Task: estimate the MACE-MPA-0 (machine-learned potential) result for Ca2ZnWO6 [R3].
Answer: elastic stiffness c44 40.58 GPa, ν (Hill average) 0.316, polycrystalline P-wave velocity 5.433 km s⁻¹, v_t (polycrystal) 2.817 km s⁻¹ and Debye temperature (elastic) 404.9 K

Q: What does PET-MAD-S 1.6 (machine-learned potential) give for La3Au3Sb2AsH3 [R3]?
A: The elastic stiffness c44 is 36.37 GPa, the ν (Hill average) is 0.318, the polycrystalline P-wave velocity is 3.466 km s⁻¹, the v_t (polycrystal) is 1.790 km s⁻¹ and the Debye temperature (elastic) is 218.9 K.